DFT results

Within r²SCANh, malayaite (SnCaSiO$_5$) is found to have a net magnetization of 0.00 μB per atom. Within PBE+U, V$_2$MnO$_5$ (Cc, No. 9) is found to have a net magnetization of 0.00 μB per atom. Within r²SCAN+rVV10, MnBi$_2$O$_3$F$_3$ (P2$_1$, No. 4) is found to have a net magnetization of 0.00 μB per atom. MoNdBO$_6$ (P2$_1$, No. 4) was studied in r²SCAN+rVV10 (remark: 4f moments left out), where its net magnetization equals 0.00 μB per atom. Mo$_2$CaO$_7$ (Cmme, No. 67) was studied in DFT (r2SCAN), where its net magnetization equals 0.00 μB per atom. Within r²SCAN+rVV10, Cd$_3$Tl$_2$Te$_4$ (P-3m1, No. 164) is found to have a net magnetization of 0.00 μB per atom. NaIn3As2Te2 (Pmc21) was studied in r²SCAN+rVV10, where its net magnetization equals 0.00 μB per atom. Mn$_2$Ce$_3$N$_6$ (I4/mmm, No. 139) was studied in DFT (r2SCAN), where its net magnetization equals 0.00 μB per atom. Within r²SCAN+U, RuMnY$_2$O$_7$ (Imma, No. 74) is found to have a net magnetization of 0.09 μB per atom. Within DFT (r2SCAN), ordered Ba$_{0.5}$Sr$_{0.5}$ZrO$_3$ (Cmmm, No. 65) is found to have a net magnetization of 0.00 μB per atom. Within r²SCAN+U, FeHgO$_2$ (P2$_1$/c, No. 14) is found to have a net magnetization of 0.00 μB per atom. Within DFT (r2SCAN), potassium cyanide (C2/m, No. 12) is found to have a net magnetization of 0.00 μB per atom.